DFT results

compound, space group, system, method, remark, result
CHCCHCH(C)O on Mo(111), -, -, rev-vdW-DF2, "some starts fell apart, so it may be short-lived", minimum adsorbate–surface C–Mo distance 2.11 Å; minimum adsorbate–surface O–Mo distance 2.08 Å; max. C-C bond length (adsorbate) 1.54 Å; maximum C–H bond distance in the adsorbate 1.11 Å; length of the C–O bond in the adsorbed state 1.48 Å
substitutional fluorine impurity (F_O) in an amorphous oxide of Ga and Zn in the atomic ratio 1:1, -, "O position with first-shell Ga at 1.92, 1.96 Å and Zn at 2.00, 2.21 Å in the undefected host, EF at the CB minimum, (1/2)F2 and (1/2)O2 as energy references", r²SCAN, "a learned potential made the glass; not checked against measurements; one site in one model; the ion has left its site, so it's more like an interstitial near a neutral vacancy", formation energy in charge state -1 0.89 eV
4H-SiC, P6_3mc, "F–F complex (F_C–F_i), 4H polytype, charge +1, spin 1/2, on the quasi-cubic site of C, about C1 symmetry, nucleus: Si with 4 C at 1.89 to 1.91 Å, 3.26 Å from the atom with the most spin", r2SCAN on HSE06 geometries, probably depends on the cell's size; the isotropic part lacks core polarization, isotropic part of the ²⁹Si hyperfine tensor -130 MHz; anisotropic part b of the silicon-29 hyperfine interaction (where A∥ = a + 2b) -0.40 MHz
the reaction AlH(CH3)2I* + TiI3* → Al(CH3)2I* + TiHI3* on Al-terminated Al3Ti(110), -, -, r2SCAN+rVV10//rev-vdW-DF2, this method puts whole depositions too far uphill; a bond is so stretched that an adsorbate may be little more than its pieces; an adsorbate has partly split, ΔEr (each adsorbed species calculated separately) -0.08 eV
"slab model of the orthorhombic Pca21 Hf0.5Zr0.5O2 (010) surface (free-standing, 6 cation layers)", -, "polar c axis, alternating Hf/Zr planes, 1 × (O → NH) per 27 Å² surface cell on each side", r2SCAN on r2SCAN+rVV10 geometries, not checked against measurements; sensitive to the arrangement of H, absolute difference in E_vac between the top and bottom surfaces 0.04 eV
amorphous Ga2O3, -, "Ga atom (bonded to 4 O at 1.82 to 1.91 Å) (the higher in coupling of 2 such), quenched, defect-free, sample ID 2", r2SCAN with semicore states, such values missed their lab check; a learned potential made the glass, nuclear quadrupole coupling constant C_Q of ⁷¹Ga 24.2 MHz
amorphous indium-zinc oxide (5:1 In:Zn), -, "O atom (bonded to 3 In; 1.64 Å from the defect) at interstitial H (charge -1; as a hydroxyl; nearest metals In at 2.6 Å, In at 2.7 Å, In at 2.8 Å, In at 2.9 Å and In at 2.9 Å)", HSE06 on r2SCAN geometries, "such values missed their lab check; a learned potential made the glass; it may ionize in a larger cell; metals trap two of the electrons, and in HSE06 such forms are almost never as stable as charge +1; includes a lasting rearrangement of the glass", ¹⁷O quadrupolar coupling constant C_Q 3.30 MHz
H + K system (two neutral atoms in free space), -, "pair energy minus the sum of the isolated-atom energies, lowest state found", scalar-relativistic Hartree-Fock, not checked against measurements, interatomic potential at 1.2 Å 5.549 eV; interatomic potential at 1.3 Å 3.959 eV; interatomic potential at 1.4 Å 2.651 eV; interatomic potential at 1.5 Å 1.634 eV; interatomic potential at 1.6 Å 0.857 eV; interatomic potential at 1.8 Å -0.151 eV
Si(110) with one H on every top Si atom after H→Cl exchange of 7.2 per nm², -, "removal of one surface atom as SiCl(g), 1.25 nm² slab cell", RPBE//r2SCAN+rVV10, not checked against measurements; an upper bound, "energy required for removal at the least strongly held site found, any ligands being taken from the surface 3.77 eV"
Ruddlesden-Popper Sr4Ti3O10, -, "(001) film at +3% biaxial strain, space group Aea2, the ideal Ruddlesden-Popper cell's axes a ≤ b", PBEsol, "the same calculation in r2SCAN+rVV10 missed its lab check; the Ruddlesden-Popper cell can't hold tilts that may lower it; the cell is polar, so this may be a frozen ferroelectric's response; r2SCAN+rVV10 missed a lab check of how strain shifts anatase's soft mode", frequency of the a-polarised soft phonon 131 cm⁻¹; frequency of the soft mode polarized along b 131 cm⁻¹; c-axis soft-mode frequency 172 cm⁻¹; soft-mode fraction of the ionic dielectric constant along a 0.18; soft-mode dielectric strength normalised to the sum over all polar phonons (E ∥ b) 0.18; soft-mode dielectric strength normalised to the sum over all polar phonons (E ∥ c) 0.24
gaseous Sn(NH2)4⁺, -, "doublet, cation of: tetraamidotin", ωB97X-D3(BJ), -, shortest distance from the central tin atom to a ligand nitrogen atom 1.964 Å; center-to-ligand d_max(Sn–N) 2.240 Å; narrowest N–Sn–N angle 95 deg; largest nitrogen–tin–nitrogen bond angle 121 deg
interstitial molecular O2 in amorphous In-Ga-Zn-O with In:Ga:Zn of 4:1:1, -, "charge -2, as a peroxide ion, with O bonded to In at 2.12 Å, In at 2.39 Å, and O bonded to In at 2.21 Å, In at 2.37 Å", r²SCAN, a learned potential made the glass; in a larger cell the conduction band may take its electrons, O–O bond distance 1.475 Å; highest harmonic vibrational frequency of the defect atoms (host fixed) 887 cm⁻¹; mean QTAIM charge of those O atoms -0.70 e